compound	space group	method	reflection dip wavelength λ_dip [nm]	R at the reflectance dip [%]
orthorhombic AgAl2MgSr	Imm2, No. 44	DFT (r2SCAN)	700	54
Ti2PTe	R3m	DFT (r2SCAN)	610	39
hexagonal Al2Cu4HfSr	P-6m2, No. 187	DFT (r2SCAN)	620	49
orthorhombic CuRh2Ti	Pmmn, No. 59	DFT (r2SCAN)	650	52
RbCoH3	P63/mmc	DFT (r2SCAN)	480	7
tetragonal Al3Co4Ta	I4/mmm, No. 139	DFT (r2SCAN)	560	44
tetragonal Al2Cu4ScTi	I41/amd, No. 141	DFT (r2SCAN)	420	36
tetragonal GeIrSr	P4/nmm, No. 129	r2SCAN+rVV10	440	30
Cu3GeSe3S	Cm	DFT (r2SCAN)	500	21
tetragonal AgHf2Rh2	P4/mbm, No. 127	DFT (r2SCAN)	440	41
hexagonal GaHfNi2	P63/mmc, No. 194	DFT (r2SCAN)	580	38
tetragonal Ge3InLa2Pt4	P-4m2, No. 115	DFT (r2SCAN)	580	44
Ba3Pt2Sn7	Cmmm	DFT (r2SCAN)	440	46
MnPd3	I4/mmm	DFT (r2SCAN)	750	56
orthorhombic Cu2MgZn6	Immm, No. 71	DFT (r2SCAN)	660	68
Y3Ag2Zn	P4/mmm	DFT (r2SCAN)	400	32